{"formula": "stannic sulfide", "case": "two-dimensional crystal, 180°-twisted bilayer, S-on-S stacking", "xc": "HSE06", "conduction band minimum below the vacuum level [eV]": 5.04}